Computed values

| formula | space group | case | method | remark | formation energy [eV] |
|---|---|---|---|---|---|
| HfTa4VC4 | P2/m | neutral C interstitial, 30-atom cell, from the pure elements | DFT-r2SCAN | - | 0.3 |
| rhombohedral ordered PdIn₀.₇₅Al₀.₂₅ | R3 | neutral missing Al atom (v_{Al}), 32-atom simulation cell, with respect to the elemental phases | DFT-r2SCAN | doubtful | 2.5 |
| cubic Fr₂ScInCl₆ | Fm3̄m | neutral Sc self-interstitial (Scᵢ), 30-atom simulation cell, with respect to the elemental phases | DFT-PBEsol | - | 2.7 |
| monoclinic trilithium tantalate (Li₃TaO₄) | C2/m | neutral missing Ta atom (v_{Ta}), 48-atom simulation cell, with respect to the elemental phases | optB88-vdW | doubtful: it includes the strain energy of another functional's geometry | 15.9 |
| orthorhombic Ag₂MnSbSe₄ | Pmn2₁ | neutral missing Ag atom (v_{Ag}), 32-atom simulation cell, with respect to the elemental phases | r²SCAN+rVV10 | doubtful: it includes the strain energy of another functional's geometry | 0.4 |
| monoclinic BaTiV₂O₈ | C2/m | neutral vanadium antisite on the Ti site, 48-atom simulation cell, with respect to the elemental phases | r²SCAN+D3(BJ) | - | 2.4 |
| cubic ordered Hf₀.₅Zr₀.₅Fe₂ | F4̄3m | neutral missing Hf atom (v_{Hf}), 24-atom simulation cell, with respect to the elemental phases | DFT-PBEsol | - | 3.3 |
| MgCd6ZnSe8 | P-42m | neutral Cd vacancy (site 1 of 3), 32-atom cell, from the pure elements | PET-OMat-S (machine-learned potential) | - | 3.3 |
| trigonal ordered Hf₁.₅Zr₀.₅CTe | P3m1 | neutral missing Zr atom (v_{Zr}), 32-atom simulation cell, with respect to the elemental phases | r²SCAN-L | doubtful: it includes the strain energy of another functional's geometry | 3.4 |
| cubic Rh₇Al | Fm3̄m | neutral missing Al atom (v_{Al}), aluminum-rich, 32 atoms/cell | DFT-PBEsol | - | 3.9 |
| tetragonal ordered Mg₀.₅Zn₀.₅La₂ | P4/mmm | neutral Mg antisite on the Zn site (Mg_{Zn}), 24-atom simulation cell, with respect to the elemental phases | DFT-HSE06 | doubtful: it includes the strain energy of another functional's geometry | 0.5 |
| tetragonal YNb₂Ru₃ | P4/mmm | neutral Ru antisite on the Nb site (Ru_{Nb}), 24-atom simulation cell, with respect to the elemental phases | DFT-HSE06 | doubtful: it includes the strain energy of another functional's geometry | 2.3 |
| hexagonal ZrFe₃Ge₂ | P6₃/mmc | neutral missing Ge atom (v_{Ge}), 36-atom simulation cell, with respect to the elemental phases | MACE-MPA-0 (machine-learned potential) | - | 1.9 |
| trigonal MgCd₅S₄Te₂ | P3m1 | neutral missing Te atom (v_{Te}) (next to 1 Cd and 3 Mg), 36-atom simulation cell, with respect to the elemental phases | PET-OMAD-S (machine-learned potential) | - | 2.3 |
| tetragonal IrZnGa₄ | I4/mcm | neutral missing Ir atom (v_{Ir}), 24-atom simulation cell, with respect to the elemental phases | r²SCAN+SOC | - | 2.2 |
| Hf2Ta3Mo3C8 | P1 | neutral Mo vacancy (site 2 of 3), 32-atom cell, from the pure elements | DFT-HSE06 | doubtful: it includes the strain energy of another functional's geometry | 2.8 |